First-principles data

Q: What does r2SCAN+rVV10 give for a shorted capacitor of polar (Pca21) Hf0.5Zr0.5O2 (001) between W(110) electrodes (8 cation planes thick, ordered alloy, bcc W strained to fit the film, abrupt single-domain model, polarization counted from cubic fluorite, with 1 O removed for each outermost cation at its top interface, polarized toward the top interface) (remark: not checked against measurements)?
A: The out-of-plane polarization ratio P_mid-film/P_bulk is 81 %.

Task: estimate the ωB97M-V/SMD//B3LYP-D4 with no outer waters result for [Sn(NH3)4]²⁺(aq) (distorted seesaw, singlet).
Answer: lowest Wiberg bond order from Sn to ammonia 0.34 and highest Wiberg bond order from Sn to ammonia 0.46

Task: estimate the a collision-limit estimate on ωB97M(2)//PBE0-D3(BJ) result for the gas-phase reaction Fe(PF3)5 → Fe(PF3)4 + PF3 (remark: not checked against measurements; far from the other functionals).
Answer: log10 of an upper bound on the high-pressure rate constant in s⁻¹ at 200 °C -12.4, log10 of an upper bound on the high-pressure rate constant in s⁻¹ at 300 °C -6.6 and log10 of an upper bound on the high-pressure rate constant in s⁻¹ at 400 °C -2.5

Q: What does RPBE on r2SCAN geometries give for diffusion of interstitial copper in tungsten mononitride (WN) in Pm-3m (remark: not checked against measurements; a lower path may be missing)?
A: The migration energy for three-dimensional diffusion is 3.83 eV and the highest saddle-point energy along the Cu diffusion path relative to bulk Cu is 6.50 eV.

Task: estimate the PBE0-D3(BJ)//ωB97X-D3(BJ) result for the electron-induced loss of a singly charged bromine cation from gas-phase RhBr(CO)2 leaving neutral Rh(CO)2 and 2 free electrons (remark: not checked against measurements).
Answer: reaction threshold energy from thermochemistry at 0 K 14.94 eV

Q: What does DFT-r2SCAN give for a Zn atom (bonded to 3 O; to 5 O without the defect; 2.23 Å from the defect) at an O vacancy (charge +2; the missing O was bonded to 1 Ga and 3 Zn; nearest metals Zn at 2.2 Å, Ga at 2.5 Å, Zn at 2.6 Å, Zn at 2.7 Å and Zn at 3.4 Å) in amorphous In-Ga-Zn-O (In:Ga:Zn = 1:3:6) (remark: not checked against measurements; a learned potential made the glass; without the cell's charged background, about 0.2 eV higher per unit of positive charge; with the core hole its sign may differ)?
A: The initial-state Zn 1s binding energy relative to the average for zinc in the defect-free film is 1.20 eV and the initial-state Zn 1s core-level binding energy shift relative to the same atom in the defect-free structure is 0.81 eV.

Task: estimate the optB86b-vdW result for R-type 2L-WS2 in a sliding-induced stacking transition from AbA BcB to AbA CaC (at 2 GPa vertical pressure, sites listed from the bottom up, capitals for anions) (remark: not checked against measurements; sensitive to the choice of valence shells).
Answer: shear-type domain boundary energy (Frenkel-Kontorova) 1.293 eV/nm, line energy of a tensile domain wall in the Frenkel-Kontorova model 2.055 eV/nm and tensile soliton width (Frenkel-Kontorova model) 5.13 nm

Task: estimate the ωB97X-D3(BJ) result for gaseous HfCl2(NH2)⁺ (singlet, cation of: amidodichlorohafnium).
Answer: distance from the hafnium centre to a ligand chlorine atom 2.274 Å, distance between the hafnium and nitrogen atoms 1.954 Å, bond angle ∠(Cl–Hf–Cl) 118 ° and Cl–Hf–N valence angle 110 °